First-principles data

| compound | symmetry | system | functional | remark | result |
|---|---|---|---|---|---|
| elementary step SiH2OCH(CH3)2* + * → SiHOCH(CH3)2* + H* on C54-TiSi2(111) with Si termination | - | - | optB88-vdW//rev-vdW-DF2 | not checked against measurements | reaction energy relative to isolated adsorbed species, without coadsorbate interactions -0.01 eV |
| columbium carbide | #225 | Mo interstitial defect (Mo_i) | r2SCAN | not checked against measurements | E_sol(Mo) vs. bulk Mo 9.34 eV |
| 0.5 ML O(3-fold hollow)/Mo(110)-(2×1) | - | C atom (in C9H17N2Zr; bonded to H, 2 C and Zr; one of 5 alike) of reacted ZrCp(NMe2)3 (split into C9H17N2Zr (on Mo and O) and C2H6N (on Mo)), surface coverage 0.89 nm⁻² | RPBE ΔSCF on r2SCAN+rVV10 geometries | not checked against measurements; other products may be lower | core-level C 1s binding-energy shift (relative to C bonded to H, 2 C and Zr in gaseous ZrCp(NMe2)3, after adding the adsorbate-free surface's work function) 0.06 eV |
| polar orthorhombic (Pca21) ZrO2 with Fe on 18.8% of the cation sites and compensating vacancies on 4.69% of the O sites | - | stress-free, one quasi-random Zr26Fe6O61 cell, uniform polarization reversal through the tetragonal structure | r2SCAN+rVV10 | includes an atom's hop to another site; an electronic state is unsure | transition-state cell volume normalised by the number of cation sites 33.36 Å^3; calculated E_gap (at the transition state) 1.6 eV |
| gaseous BCl2(OiPr) | - | name: dichloro(isopropoxy)borane | CCSD(T)//ωB97X-D3(BJ) | not checked against measurements; the ion is at best metastable | vertical electron detachment energy of the anion 1.21 eV |
| an extra Zn atom in amorphous ZrO2 | - | charge +2, mean over cells | r2SCAN+rVV10 on r2SCAN geometries | not checked against measurements; a learned potential made the glass | barrier to diffuse 10 Å from its lowest-energy site 2.94 eV |
| bixbyite In2O3 | Ia-3 | Al on In's site next to N on O's site, in its lowest form at each charge | DD-r2SCAN | the supercell may bias an open shell's anisotropy; not checked against measurements | lower bound over defect orientations of the formation energy change per unit tensile biaxial strain in the (001) plane, charge +2, Fermi level at VBM -40 meV/%; biaxial strain coefficient of the defect formation energy ((001) plane, tensile positive), highest value over all orientations, charge state +2, Fermi energy at the valence-band edge 139 meV/%; strain sensitivity of the defect formation energy under [110] uniaxial tensile stress, signed minimum over orientations (q = +2, Fermi level at VBM) -58 meV/%; strain coefficient of the formation energy (tension positive) for uniaxial loading along [110] with free lateral relaxation, most positive over orientations, charge +2, Fermi level at EV 71 meV/% |
| amorphous Si3N4 with 4.3 NH2 and 4.3 NH per nm² | - | reaction Ru(tmm)(CO)3 → Ru(tmm)(CO)2* + CO (Ru(tmm)(CO)3 = tricarbonyl(trimethylenemethane)ruthenium) at a full inhibitor layer of butanoic acid (bound by nPrCOOH + NH2* → C4H7O2* + NH3; 4.3 per nm²), 1.16 nm² cell, gas at 10 Pa | transition-state theory on optB88-vdW//r2SCAN+rVV10 | not checked against measurements; from a constrained structure, not a true saddle; its edge-sharing tetrahedra may be unusually reactive; one patch of a glass that a learned potential made; the slab has a lower form; with estimated vibrations | log10 of the first-order rate constant for reaction of the adsorbed species, in s⁻¹, at 250 °C -20.7 |